First-principles data

Formula  Symmetry  Case  Functional  Result
Y2TeS2  Immm  interstitial H  the study of a defect in HSE06 (on r2SCAN's structures)  defect's donor level by HSE06, below the conduction-band bottom 1.10 eV; defect's acceptor level by HSE06, above the valence-band top 1.52 eV; defect's deepest level by HSE06, from the nearer band edge 1.10 eV
Mg3AlP3  P2_1/c  P vacancy  the study of a defect in HSE06 (on r2SCAN's structures)  defect's donor level by HSE06, below the conduction-band bottom 0.35 eV; defect's acceptor level by HSE06, above the valence-band top 2.38 eV; distance of the anion vacancy's deepest level from a band edge, by HSE06 0.90 eV
K2Zn3S4  P-4m2  P on S's site  the study of a defect in HSE06 (on r2SCAN's structures)  defect's donor level by HSE06, below the conduction-band bottom 2.50 eV; defect's acceptor level by HSE06, above the valence-band top 0.74 eV; defect's deepest level by HSE06, from the nearer band edge 0.74 eV
LuAgTe2  P-42_1m  H interstitial  the study of a defect in HSE06 (on r2SCAN+rVV10's structures)  defect's donor level by HSE06, below the conduction-band bottom 0.74 eV; defect's acceptor level by HSE06, above the valence-band top 0.68 eV; defect's deepest level by HSE06, from the nearer band edge 0.68 eV
NaCaAs  Pnma  interstitial H  the study of a defect in HSE06 (on r2SCAN+rVV10's structures)  defect's donor level by HSE06, below the conduction-band bottom 1.02 eV; defect's acceptor level by HSE06, above the valence-band top 0.82 eV; defect's deepest level by HSE06, from the nearer band edge 0.82 eV
BaLaI5  P2_1/m  substitutional Te on the I site  the study of a defect in HSE06 (on r2SCAN+rVV10's structures)  defect's donor level by HSE06, below the conduction-band bottom 2.06 eV; defect's acceptor level by HSE06, above the valence-band top 1.09 eV; defect's deepest level by HSE06, from the nearer band edge 1.09 eV
YAlS3  Pnma  substitutional P on the S site  the study of a defect in HSE06 (on r2SCAN+rVV10's structures)  defect's donor level by HSE06, below the conduction-band bottom 1.95 eV; defect's acceptor level by HSE06, above the valence-band top 1.25 eV; defect's deepest level by HSE06, from the nearer band edge 1.25 eV
cubic boron arsenide  F-43m  H interstitial  the study of a defect in HSE06 (on r2SCAN's structures)  defect's donor level by HSE06, below the conduction-band bottom 0.98 eV; defect's acceptor level by HSE06, above the valence-band top 1.16 eV; defect's deepest level by HSE06, from the nearer band edge 0.85 eV
CuTe2Br  P2_1/c  H interstitial  the study of a defect in HSE06 (on r2SCAN+rVV10's structures)  defect's donor level by HSE06, below the conduction-band bottom 0.38 eV; defect's deepest level by HSE06, from the nearer band edge 0.38 eV